First-principles data

Crystal & Symmetry & Theory & Remark & Excess enthalpy over a mechanical mixture of R-3 NaNbO3 and R-3 NaTaO3 [meV/atom] \\
\hline
sodium tantalum niobium oxide Na2TaNbO6 & R3, No. 146 & DFT (LDA) & doubtful: it includes the strain energy of another functional's geometry & 0.921 \\